When Fe (iron) [Im-3m, no. 229] (pure shear stress on the (112) plane in the [-1-11] direction) is calculated with PBEsol, the magnetic moment (per 1-atom cell, at 0% shear strain) is 2.1 μB, the magnetic moment (per 1-atom cell, at 1.4% shear strain) is 2.1 μB, the magnetic moment (per 1-atom cell, at 3.5% shear strain) is 2.1 μB, the magnetic moment (per 1-atom cell, at 7% shear strain) is 2.11 μB, the magnetic moment (per 1-atom cell, at 10.5% shear strain) is 2.13 μB and the magnetic moment (per 1-atom cell, at 14% shear strain) is 2.16 μB.
When Ni (nickel) [Fm-3m, no. 225] (pure shear stress on the (110) plane in the [1-10] direction) is calculated with PBEsol, the magnetic moment (per 1-atom cell, at 0% shear strain) is 0.62 μB, the magnetic moment (per 1-atom cell, at 1.4% shear strain) is 0.62 μB, the magnetic moment (per 1-atom cell, at 3.5% shear strain) is 0.62 μB, the magnetic moment (per 1-atom cell, at 7% shear strain) is 0.62 μB, the magnetic moment (per 1-atom cell, at 10.5% shear strain) is 0.62 μB and the magnetic moment (per 1-atom cell, at 14% shear strain) is 0.62 μB.
We ran r²SCAN on an ordered substitutional alloy with C occupying 1/8 of the N sites in AlN (aluminum nitride) [P63mc, no. 186] (wurtzite structure, neutral Al8N7C cell of symmetry Cm, in shear on (10-10) along [-12-10], other stresses relaxed) (remark: the cell distorts with no load, and only one orientation of that was followed) and found that its magnetic moment (per 16-atom cell, at 17.5% shear strain) is 1 μB, its magnetic moment (per 16-atom cell, at 21% shear strain) is 0.98 μB, its magnetic moment (per 16-atom cell, at 22.8% shear strain) is 0.95 μB and its magnetic moment (per 16-atom cell, at 24.5% shear strain) is 0.84 μB.
We ran r²SCAN on an ordered substitutional alloy with Fe occupying 1/8 of the Ga sites in GaN (gallium nitride) [P63mc, no. 186] (B4 parent lattice, cell formula Ga7FeN8, cell symmetry P3m1, total charge 0, tensile axis [0001], uniaxial stress conditions) and found that its magnetic moment (per 16-atom cell, at 0% tensile strain) is 5 μB, its magnetic moment (per 16-atom cell, at 1% tensile strain) is 5 μB, its magnetic moment (per 16-atom cell, at 2.5% tensile strain) is 5 μB, its magnetic moment (per 16-atom cell, at 5% tensile strain) is 5 μB, its magnetic moment (per 16-atom cell, at 7.5% tensile strain) is 5 μB and its magnetic moment (per 16-atom cell, at 10% tensile strain) is 5 μB.